At the r2SCAN molecular dynamics level, one impact of a neutral 5 eV Cl atom on bare W(110) slab (normal incidence, impact parameter 0.87 Å to a topmost W and 0.84 Å to a second W 2.1 Å below the top, T = 0 K) (remark: one trajectory, not a mean) shows a greatest depth of the Cl (below the host's highest atom, negative above it) of -1.42 Å and a closest approach of the projectile to any W atom of 1.76 Å.